## acetic acid adsorbed on bare NiSi(010), in the setting Pnma, whose b is the shortest axis, undissociated, 0.89 molecules/nm²
rev-vdW-DF2 results
remark: the thin slab distorts; the surface is metastable, as it has a lower form; at best metastable, as a reacted form is lower in r2SCAN+rVV10
shortest bond length between an O atom of the adsorbate and an Si atom of the surface: 1.70 Å

## atomic O adsorbed on Si-terminated CoSi2(111) precovered with 16.1 Si per nm², 1.12 nm² of surface per periodic cell
rev-vdW-DF2 results
closest O(ads)–Si(surf) contact: 1.64 Å